Calculated properties

1. InF (Pnma, No. 62): r2SCAN+rVV10 5s-projected electron count per In site in the occupied bands 1.3, mean energy of the filled indium 5s states measured from the Fermi level -4.71 eV, 5p-projected electron count per In site in the occupied bands 1.0, mean energy of the filled indium 5p states measured from the Fermi level -4.78 eV, 2p-projected electron count per F site in the occupied bands 5.5, mean energy of the filled fluorine 2p states measured from the Fermi level -6.71 eV
2. NpRb$_{4}$Se$_{5}$ (I4, No. 79): r2SCAN+rVV10 N(E$_{F}$) 0.56 per eV per atom
3. Li2CuFeO4 (P2/m): r2SCAN+U nearest-neighbour Cu–O distance 2.01 Å, nearest-neighbour Fe–O distance 2.03 Å, nearest-neighbour Li–O distance 2.11 Å
4. Os$_{2}$MgO$_{6}$ (P4$_{2}$/mnm, No. 136): r2SCAN shifted to the HSE06 gap long-wavelength refractive index 3.19, ε$_{∞}$ 10.2, refractive index at a wavelength of 589 nm 3.93, birefringence in the long-wavelength limit 0.203, refractive-index anisotropy at 589 nm 1.111, direct optical absorption onset E$_{onset}$ at 1 μm⁻¹ 1.62 eV
5. SnGaNb₄C₂ (P6̄m2, No. 187): r²SCAN free-carrier plasma energy without interband screening 4.82 eV, minimum unscreened plasma energy over polarizations 2.61 eV, first (lowest) plasmon energy 18.16 eV, total solar absorptance of an opaque surface 43 %, luminous transmittance of a 10 nm thick film 25 %, hyperbolic spectral bandwidth Δ(ħω) 0.00 eV
6. ZnCdGe$_{2}$As$_{4}$ (I-4, No. 82): r²SCAN valence-band separation E$_{v1}$ − E$_{v2}$ 0.00 eV
7. Hf$_{4}$CO (P2$_{1}$/c, No. 14): r²SCAN ρλ product along the least favorable axis 36.6 ×10⁻¹⁶ Ω m²
8. Ga$_{3}$Sc$_{10}$As$_{3}$ (P-62m, No. 189): r²SCAN electric field gradient V$_{zz}$ at Ga 6.59 ×10²¹ V/m², EFG asymmetry parameter η at the Ga site 0.17, unsigned quadrupole coupling constant (QCC) of Ga 27.2 MHz, highest nuclear quadrupole resonance frequency of gallium 13.7 MHz, electric field gradient V$_{zz}$ at As 6.62 ×10²¹ V/m², EFG asymmetry parameter η at the As site 0.27
9. Mn3Te4 (C2/m): r²SCAN elastic tensor component C$_{11}$ 62.8 GPa, elastic tensor component C$_{12}$ 34.8 GPa, elastic tensor component C$_{13}$ 34.8 GPa, elastic tensor component C$_{22}$ 74.8 GPa, elastic tensor component C$_{23}$ 33.2 GPa, elastic tensor component C$_{33}$ 75.8 GPa
10. Ag$_{3}$PdSr$_{4}$ (Pmm2, No. 25): r²SCAN mean atoms-in-molecules (AIM) basin volume for Sr 22.8 Å3, mean atoms-in-molecules (AIM) basin volume for Pd 37.7 Å3, mean atoms-in-molecules (AIM) basin volume for Ag 38.4 Å3
11. ZrTiC2 (R-3m): r²SCAN elastic tensor component C$_{11}$ 472 GPa, elastic tensor component C$_{12}$ 123 GPa, elastic tensor component C$_{13}$ 128 GPa, elastic tensor component C$_{33}$ 470 GPa, elastic tensor component C$_{44}$ 178 GPa, elastic tensor component C$_{14}$ 3.0 GPa
12. CuLaCaSi$_{3}$ (Fmmm, No. 69): r²SCAN B$_{0}$ 83 GPa
13. Ni$_{2}$MgSi (Pnma, No. 62): r²SCAN Ni 3d partial density of states at the Fermi level per eV per Ni atom 0.38, Si 3p partial density of states at the Fermi level per eV per Si atom 0.33
14. IrNa$_{2}$H$_{2}$F$_{8}$ (C2/m, No. 12): r²SCAN effective valence band density of states (300 K) 8.2e+20 cm^-3, splitting between the top valence band and the next same-spin band 0.00 eV, energy offset to the valence-band maximum of the other spin channel 0.26 eV
15. Fe$_{3}$OF$_{5}$ (C2/m, No. 12): r2SCAN+U bandgap pressure coefficient α$_{P}$ -4.8 meV/GPa, calculated bandgap volume deformation potential α$_{V}$ 0.58 eV, calculated change in the smallest direct energy gap per unit volumetric strain 0.04 eV, logarithmic derivative of the magnetic moment with respect to volume 0.10, bulk modulus −V(∂P/∂V) 120 GPa
16. PdNaKF$_{6}$ (P312, No. 149): r²SCAN 3p-projected electron count per K site in the occupied bands 6.0, centre of gravity of the occupied K 3p states with respect to the top of the valence band -9.90 eV, 4d-projected electron count per Pd site in the occupied bands 7.5, centre of gravity of the occupied Pd 4d states with respect to the top of the valence band -3.14 eV, 2p-projected electron count per F site in the occupied bands 5.6, centre of gravity of the occupied F 2p states with respect to the top of the valence band -2.35 eV
17. Sn$_{2}$Al$_{4}$La$_{3}$ (P-62m, No. 189): r²SCAN (remark: metallic, and in good metals electrons carry most of the heat) bulk-to-shear modulus ratio 1.78, v$_{l}$ 4.47 km/s, v$_{t}$ 2.54 km/s, average elastic wave velocity v$_{m}$ 2.82 km/s, θ$_{D}$ 285 K, minimum lattice thermal conductivity 0.61 W/m-K
18. CuNi$_{2}$V (P4/mmm, No. 123): r²SCAN average net Bader charge per V atom 0.88 e, average net Bader charge per Ni atom -0.44 e, average net Bader charge per Cu atom 0.00 e
19. IrRh$_{3}$Y$_{2}$Si$_{4}$ (P-4m2, No. 115), 193Ir Mössbauer spectrum: r²SCAN isomer shift at Ir nuclei with respect to a metallic Ir absorber 0.07 mm/s
20. Heusler InCu$_{2}$Sc (Fm-3m, No. 225): r²SCAN Sc 3d partial density of states at the Fermi level per eV per Sc atom 0.76, Cu 3d partial density of states at the Fermi level per eV per Cu atom 0.082, In 5s partial density of states at the Fermi level per eV per In atom 0.017, In 5p partial density of states at the Fermi level per eV per In atom 0.28
21. Cr$_{2}$LaC$_{2}$ (I4/mmm, No. 139): r²SCAN interband contribution to ε$_{2}$ at 0.5 eV 32, interband contribution to ε$_{2}$ at 0.75 eV 41, interband contribution to ε$_{2}$ at 1 eV 38, interband contribution to ε$_{2}$ at 1.25 eV 32, interband contribution to ε$_{2}$ at 1.5 eV 27, interband contribution to ε$_{2}$ at 2 eV 17
22. CrSeCl (P3m1): r2SCAN+rVV10 ΔE$_{f}$ -1.18 eV per atom
23. UY$_{2}$Cs$_{2}$S$_{6}$ (C2/m, No. 12): r2SCAN+rVV10 U-projected spin moment magnitude from a calculation with spin-orbit coupling 1.77 μB
24. C$_{13}$H$_{12}$MnN$_{8}$ (P-1, No. 2): r2SCAN+rVV10 conduction-band density-of-states effective mass 9.1 m₀, conduction band effective density of states N$_{c}$ at 300 K 6.8e+20 cm^-3, E(next same-spin CB) − E(lowest CB) 0.05 eV, hole density-of-states effective mass 14 m₀, effective valence band density of states (300 K) 1.3e+21 cm^-3, splitting between the top valence band and the next same-spin band 0.25 eV